{"compound": "RhPt3Sb8", "space_group": "R-3", "system": "neutral Sb vacancy (next to 3 Pt and 1 Sb), 24-atom cell, from the pure elements", "method": "r2SCAN", "formation enthalpy [eV]": 2.73}
{"compound": "hafnium vanadium phosphide (HfV2P)", "space_group": "Cmcm, no. 63", "system": "neutral B_i, 24-atom simulation cell, with respect to the elemental phases", "method": "LDA", "remark": "doubtful: it includes the strain energy of another functional's geometry", "formation enthalpy [eV]": -0.53}
{"compound": "LaAgGeTe3", "space_group": "P21/m", "system": "neutral Te vacancy (next to 1 Ag, 2 Ge and 3 La), 24-atom cell, from the pure elements", "method": "r2SCAN+SOC", "remark": "doubtful: it includes the strain energy of another functional's geometry", "formation enthalpy [eV]": 2.39}
{"compound": "Mg5Pt2 intermetallic", "space_group": "P-1, no. 2", "system": "neutral Vac_Mg (next to 4 Mg and 4 Pt), 28-atom cell, Pt-rich growth conditions", "method": "MACE-MPA-0 (machine-learned potential)", "formation enthalpy [eV]": 0.81}
{"compound": "ZrNb3CN3", "space_group": "P3m1, no. 156", "system": "neutral C_N (site 1 of 3), 32-atom simulation cell, with respect to the elemental phases", "method": "PBEsol", "formation enthalpy [eV]": 1.48}
{"compound": "AgCu9 intermetallic", "space_group": "Cmmm, no. 65", "system": "neutral Vac_Ag, 50-atom cell, Cu-rich growth conditions", "method": "LDA", "remark": "doubtful: it includes the strain energy of another functional's geometry", "formation enthalpy [eV]": 1.81}
{"compound": "rubidium beryllium fluoride (RbBe2F5)", "space_group": "C2, no. 5", "system": "neutral Vac_Be, 32-atom simulation cell, with respect to the elemental phases", "method": "r2SCAN+rVV10", "formation enthalpy [eV]": 12.10}
{"compound": "Au2Cu intermetallic", "space_group": "P-62m, no. 189", "system": "neutral Vac_Cu (site 2 of 2), 27-atom cell, Au-rich growth conditions", "method": "PBEsol", "formation enthalpy [eV]": 0.53}
{"compound": "V6RhCu intermetallic", "space_group": "Pm-3, no. 200", "system": "neutral Va_Cu, 32-atom simulation cell, with respect to the elemental phases", "method": "r2SCAN", "formation enthalpy [eV]": 3.02}
{"compound": "barium rhodium bismuth oxide (BaRhBiO6)", "space_group": "P312, no. 149", "system": "neutral Bi_i, 27-atom simulation cell, with respect to the elemental phases", "method": "PBEsol", "formation enthalpy [eV]": -2.07}
{"compound": "In5Ga3N8", "space_group": "Pm", "system": "neutral Ga-on-In antisite (site 3 of 5), 32-atom cell, from the pure elements", "method": "SCAN+rVV10", "remark": "doubtful: it includes the strain energy of another functional's geometry", "formation enthalpy [eV]": -0.70}
{"compound": "Ga2Al2N3P", "space_group": "R3m, no. 160", "system": "neutral N_P, 32-atom simulation cell, with respect to the elemental phases", "method": "LDA", "remark": "doubtful: it includes the strain energy of another functional's geometry", "formation enthalpy [eV]": -1.60}
{"compound": "Ni3AgAl4 intermetallic", "space_group": "P4/mmm, no. 123", "system": "neutral Vac_Ni (site 2 of 2), 32-atom simulation cell, with respect to the elemental phases", "method": "BEEF-vdW", "remark": "doubtful: it includes the strain energy of another functional's geometry", "formation enthalpy [eV]": 1.19}
{"compound": "BaCa2Zn2Ga2 intermetallic", "space_group": "R-3m, no. 166", "system": "neutral Vac_Ga, 28-atom simulation cell, with respect to the elemental phases", "method": "r2SCAN", "formation enthalpy [eV]": 1.63}
{"compound": "Sc2IrNi3", "space_group": "R-3m", "system": "neutral Ni vacancy, 24-atom cell, from the pure elements", "method": "HSE06", "remark": "doubtful: it includes the strain energy of another functional's geometry", "formation enthalpy [eV]": 1.90}
{"compound": "cesium rubidium yttrium selenide (CsRbY2Se4)", "space_group": "P-6m2, no. 187", "system": "neutral Rb_Cs, 32-atom simulation cell, with respect to the elemental phases", "method": "HSE06", "remark": "doubtful: it includes the strain energy of another functional's geometry", "formation enthalpy [eV]": 0.02}